Formula; Space group; Functional; Formation energy [eV per atom]
HfTe2; Fd-3m, No. 227; r2SCAN+rVV10; -0.96